Simulation summary

1. CuGaCl2I2 (P1), neutral iodine-site vacancy (V_I) (site 2 of 2), 36-atom cell: LDA total spin magnetic moment of the cell 1 μ_B, maximum atom-resolved spin moment 0.509 μ_B
2. CuGaW2O8 (C2/c), Zn substituting for Ga, 1 in 4: r2SCAN+D3(BJ)-ATM total spin magnetic moment of the cell 1 μ_B, maximum atom-resolved spin moment 0.275 μ_B
3. AlBAs2 (P-4m2), C substituting for B, 1 in 8: HISS (remark: doubtful) total spin magnetic moment of the cell 0.500 μ_B, maximum atom-resolved spin moment 0.098 μ_B
4. SrRuO3 (I4/mcm), Si substituting for Ru, 1 in 8: HSE06 total spin magnetic moment of the cell 14 μ_B, maximum atom-resolved spin moment 1.693 μ_B
5. Ca2Ta2O7 (Fd-3m), H substituting for O (next to 4 Ca), 1 in 28: HSE06 (remark: doubtful) total spin magnetic moment of the cell 0.000 μ_B, maximum atom-resolved spin moment 0.000 μ_B
6. CaMn2NAs (Cmcm), neutral N vacancy, 30-atom cell: PBEsol (remark: doubtful: the moment doesn't fit the electron count, so bands are partly filled on this k-mesh) total spin magnetic moment of the cell 0.547 μ_B, maximum atom-resolved spin moment 3.059 μ_B
7. lead monoxide (PbO) (I4/m), substitutional copper impurity at the lead site (Cu_Pb), 1 in 12: rVV10 total spin magnetic moment of the cell 1 μ_B, maximum atom-resolved spin moment 0.520 μ_B
8. GaSF (Pnnm), substitutional antimony impurity at the sulfur site (Sb_S), 1 in 8: vdW-DF2 (remark: doubtful: the moment doesn't fit the electron count, so bands are partly filled on this k-mesh) total spin magnetic moment of the cell 0.771 μ_B, maximum atom-resolved spin moment 0.248 μ_B
9. RhCuSe4 (P2/m), substitutional iron impurity at the copper site (Fe_Cu), 1 in 4: HISS total spin magnetic moment of the cell 3 μ_B, maximum atom-resolved spin moment 3.273 μ_B
10. In2GaAl5N8 (Cm), neutral gallium interstitial (Ga_i), 32-atom cell: r2SCAN+D3(BJ) (remark: doubtful: the moment doesn't fit the electron count, so bands are partly filled on this k-mesh) total spin magnetic moment of the cell 0.778 μ_B, maximum atom-resolved spin moment 0.063 μ_B
11. ScRhZn4 (F-43m), neutral rhodium-site vacancy (V_Rh), 24-atom cell: r2SCAN (remark: doubtful) total spin magnetic moment of the cell 1 μ_B
12. ordered Hf0.5Zr0.5O2 (I41md), substitutional antimony impurity at the hafnium site (Sb_Hf), 1 in 4: PBEsol total spin magnetic moment of the cell 1 μ_B, maximum atom-resolved spin moment 0.187 μ_B